{"formula": "Rh2CuAl3", "sg": "P4/mmm", "xc": "PBEsol", "basal-plane resistivity scaling figure of merit (ρ0λ) [10⁻¹⁶ Ω m²]": 18.83, "ρ × λ parallel to the c axis [10⁻¹⁶ Ω m²]": 12.75, "ν (Hill average)": 0.276, "polycrystalline longitudinal sound velocity [km/s]": 6.443, "S-wave velocity of the polycrystalline material [km/s]": 3.586, "θD from the mean sound velocity [K]": 504.8}
{"formula": "AgAlTe2", "sg": "R-3m", "xc": "r²SCAN", "basal-plane resistivity scaling figure of merit (ρ0λ) [10⁻¹⁶ Ω m²]": 49.86, "ρ × λ parallel to the c axis [10⁻¹⁶ Ω m²]": 37.34}
{"formula": "WTaCu₂", "sg": "P6̄m2", "xc": "r²SCAN", "basal-plane resistivity scaling figure of merit (ρ0λ) [10⁻¹⁶ Ω m²]": 6.689, "ρ × λ parallel to the c axis [10⁻¹⁶ Ω m²]": 13.81}
{"formula": "TaNbAgNi", "sg": "P4mm", "xc": "r²SCAN", "basal-plane resistivity scaling figure of merit (ρ0λ) [10⁻¹⁶ Ω m²]": 11.90, "ρ × λ parallel to the c axis [10⁻¹⁶ Ω m²]": 19.21}
{"formula": "Zr₂AuGa", "sg": "P4/mmm", "xc": "r²SCAN", "basal-plane resistivity scaling figure of merit (ρ0λ) [10⁻¹⁶ Ω m²]": 7.784, "ρ × λ parallel to the c axis [10⁻¹⁶ Ω m²]": 26.09}
{"formula": "TaRh₂Al", "sg": "I4/mmm", "xc": "optPBE-vdW", "basal-plane resistivity scaling figure of merit (ρ0λ) [10⁻¹⁶ Ω m²]": 22.81, "ρ × λ parallel to the c axis [10⁻¹⁶ Ω m²]": 12.16}
{"formula": "CuRh₃", "sg": "I4/mmm", "case": "at the lattice parameters of IrRh₃", "xc": "r²SCAN", "basal-plane resistivity scaling figure of merit (ρ0λ) [10⁻¹⁶ Ω m²]": 5.513, "ρ × λ parallel to the c axis [10⁻¹⁶ Ω m²]": 11.12}
{"formula": "TaRuAl", "sg": "I4mm", "case": "at the lattice parameters of MoRuAl", "xc": "r²SCAN", "basal-plane resistivity scaling figure of merit (ρ0λ) [10⁻¹⁶ Ω m²]": 12.31, "ρ × λ parallel to the c axis [10⁻¹⁶ Ω m²]": 13.11}
{"formula": "TiZrCN", "sg": "R3m", "case": "on the lattice of HfZrCN", "xc": "r²SCAN", "basal-plane resistivity scaling figure of merit (ρ0λ) [10⁻¹⁶ Ω m²]": 10.15, "ρ × λ parallel to the c axis [10⁻¹⁶ Ω m²]": 10.85}
{"formula": "Ti₂ZrZn", "sg": "P4mm", "xc": "r²SCAN", "basal-plane resistivity scaling figure of merit (ρ0λ) [10⁻¹⁶ Ω m²]": 9.775, "ρ × λ parallel to the c axis [10⁻¹⁶ Ω m²]": 15.83}
{"formula": "Sc₂AlGa", "sg": "P4/mmm", "case": "at the lattice parameters of Sc₂ZnGa", "xc": "r²SCAN", "basal-plane resistivity scaling figure of merit (ρ0λ) [10⁻¹⁶ Ω m²]": 19.42, "ρ × λ parallel to the c axis [10⁻¹⁶ Ω m²]": 19.17}
{"formula": "YZrP₂", "sg": "P4/mmm", "xc": "r2SCAN+D3(BJ)", "basal-plane resistivity scaling figure of merit (ρ0λ) [10⁻¹⁶ Ω m²]": 15.31, "ρ × λ parallel to the c axis [10⁻¹⁶ Ω m²]": 13.78}